DFT results

With r2SCAN meta-GGA, we obtain for U₂Ni₁₂P₇ [P-6, hexagonal] an average volume per atom of 12 Å^3/atom.
With HSE06 hybrid DFT, we obtain for K₂NaInAs₂ [Ibam, orthorhombic] a calculated electronic band gap of 1.3 eV.